First-principles data

TiH₂I₂···SiH₃I product complex formed by gas-phase ligand exchange between TiHI₃ and SiH₄, singlet state
functional: ωB97X-D3(BJ)
scissile Ti–I bond distance: 2.79 angstrom
Ti-I Mayer bond order (bond broken by the reaction): 0.52
scissile Si–H bond distance: 2.69 angstrom
Si-H Mayer bond order (bond broken by the reaction): 0.03
d(Ti–H) for the bond formed by the reaction: 1.66 angstrom
Ti-H Mayer bond order (bond formed by the reaction): 0.83